At the r2SCAN level, VPbKO5 (No. 15) shows an effective mass of holes at 13° to the c-axis of 2.2 m_0, a hole effective mass at 13° from the a* axis of 5.3 m_0 and a b-axis hole effective mass of 13 m_0.

According to r2SCAN, Ir5NiFe2 (No. 139) has a formation energy of -0.07 eV/atom.

According to HSE06, MnNa2Te2 (No. 72) has a calculated band gap E_g of 2.85 eV.

According to r2SCAN, SnNi12Hf3 (No. 123) has a Hf 5d partial density of states at the Fermi level per eV per Hf atom of 0.049, a Ni 3d partial density of states at the Fermi level per eV per Ni atom of 0.073, a Sn 5s partial density of states at the Fermi level per eV per Sn atom of 0.015 and a Sn 5p partial density of states at the Fermi level per eV per Sn atom of 0.22.

According to r2SCAN, InMgCa4 (No. 12) has a minimum calcium–indium bond distance d_min of 3.31 angstrom and a minimum calcium–magnesium bond distance d_min of 3.37 angstrom.

According to r2SCAN, Y6C3S2 (No. 12) has a D(E_F) of 0.31 per eV per atom.

According to r2SCAN, TaRb3F8 (No. 186) has an atomization energy per atom with SOC of 4.78 eV/atom.

At the r2SCAN level, NbFeCoZn (F-43m) shows a formation energy of -0.06 eV/atom.

At the r²SCAN shifted to the HSE06 gap level, Li2BrCl (No. 156) shows a static refractive index n(0) of 1.62, an optical permittivity ε_opt of 2.64, an index of refraction n for 589 nm light of 1.65, an optical anisotropy Δn in the long-wavelength limit of 0.006, a double refraction for 589 nm light of 0.006 and an Abbe number of 45.

According to r²SCAN+U+rVV10, TiKRb2Br6 (No. 59) has an atomic volume of 36.2 Å³/atom.

According to r2SCAN, AlZnMgSc (No. 47) has a reflectivity for light of wavelength 450 nm of 54 %, a reflectivity for light of wavelength 550 nm of 57 %, a reflectivity for light of wavelength 633 nm of 57 % and a reflectivity for light of wavelength 650 nm of 57 %.

According to r2SCAN, Sr2GaGe6 (C2/m) has a number of electrons in occupied 4p states per Ge atom of 2.9 and a germanium 4p band centre (filled states only, Fermi level at zero) of -3.00 eV.

According to r²SCAN + spin-orbit coupling, indium(III) telluride (No. 109) has a spin splitting of the valence band of 0.00 meV, an energy separation of the spin-split conduction bands of 0.00 meV and a k-linear conduction-band spin-splitting coefficient of 0.16 eV Å.

At the r²SCAN + spin-orbit coupling level, PdSr4O6 (No. 167) shows a spin splitting of the valence band of 0.00 meV, a VB spin-splitting coefficient α of 0.00 eV Å, an energy separation of the spin-split conduction bands of 0.00 meV and a k-linear conduction-band spin-splitting coefficient of 0.00 eV Å.

At the r2SCAN level, MgGaF6 (Fm-3m) shows a formation energy of -2.76 eV/atom.

At the r2SCAN level, Ga6Cr6Hf (No. 44) shows a calculated energy gap including spin-orbit interaction of 0.00 eV.